Calculated properties

According to r²SCAN+rVV10, neutral antisite Ga on the Pd sublattice (Ga_Pd) in MgPd2Ga (P4/mmm) (32 atoms per supercell, pure elements as reference) has an energy of formation of 1.29 eV. At the DFT-PBEsol level, Ti-site vanadium in Zr2TiC3 (I4/mmm) (sublattice concentration 1/5) shows a substitution energy of 1.21 eV. At the hybrid DFT (HSE06) level, Zn2Ge2Sb3P (C2) shows a hole effective mass (harmonic mean over directions) of 0.119 m₀ and a mixing energy relative to ZnGeP2 and ZnGeSb2 in the I-42d structure of 26.91 meV atom⁻¹. According to DFT (r2SCAN), a neutral Pd vacancy (site 2 of 5) in MgZr3Pd12 (P4/mmm) (32-atom cell, from the pure elements) has an energy of formation of 2.25 eV. At the hybrid DFT (HSE06) level, the (100) surface of Sc2S2Se (Immm) (14.9 Å film) shows a surface formation energy of 1.01 J m-2. According to DFT (r2SCAN), neutral antisite W on the Mo sublattice (W_Mo) (site 4 of 4) in W2Mo4C5Si (P3m1) (48-atom supercell) has a density of states N(E) averaged over approximately EF ± 0.4 eV of 0.319 states/eV per atom. At the hybrid DFT (HSE06) level, the (110) surface of Cs2RbGaF6 (Fm-3m) (12.9 Å film) shows a theoretical bandgap of 6.98 eV. According to DFT (r2SCAN), P substituting for Ge (next to 2 Ge and 2 Si) in Sn3Ge4Si5 (Pm) (1 in 8) has a lattice parameter a of 7.157 angstrom, a lattice parameter b of 4.090 angstrom, a lattice parameter c of 9.967 angstrom, an average bond length at the dopant site (4 nearest neighbors) of 2.461 angstrom and a relative change in volume per atom of -0.470 %.